We ran DFT-LDA on In4GaSb5 (Imm2, No. 44) and found that its formation energy is -0.11 eV/atom. When NiCu3Al2 (P-3m1, No. 164) is calculated with HSE, the formation energy is 0.00 eV/atom.